Computed values

Formula, Symmetry, System, Functional, Remark, Work function [eV], expt.
BaNiS2, P4/nmm, "(001) surface, 8.8 Å film", vdW-DF-cx, -, 4.10, -
V2ZnAl, P4/mmm, "(110)-oriented surface, 3.7 Å film", PBE, -, 3.50, -
nickel, Fm-3m, "(111)-oriented surface, 8.0 Å film", PBEsol, -, 5.21, "work function 5.22 eV (fcc, single crystal, (111) face, thermionic emission)"
NaCl-type lanthanum monoselenide, -, "(110)-oriented surface, 12.7 Å film", LDA, -, 2.68, -
NbMnGe4, -, "thin (100)-oriented layer, about 8 Å thick ({001} on the underlying tetragonal axes)", r2SCAN, doubtful, 4.56, -
B20 NiSi, P213, "(001) surface, 4.5 Å film", r2SCAN, -, 4.82, NiSi (Pnma): work function 4.82 eV
niobium phosphide, I41md, "(110)-oriented surface, 10.5 Å film", LDA, "doubtful: the k-mesh, or the interpolation on it, may be too coarse", 4.13, -
NbMoS4, Cm, "2D sheet, 1 layer", LDA, -, 6.23, -
ordered Mg0.75Cd0.25, -, "thin (111)-oriented layer, about 8 Å thick", LDA, -, 4.05, -
CsCl-type CoSi, Pm-3m, "(110) surface, 9.8 Å film", PBE, -, 4.84, CoSi (P213): work function 4.87 eV (polycrystal)
Zr2Ag, -, "thin (001)-oriented layer, about 12 Å thick, with Hf for the outermost Zr", optB86b-vdW, -, 4.02, -
RuCoNiAl6, P3m1, "(11-20)-oriented surface, 6.0 Å film", PBEsol, -, 4.49, -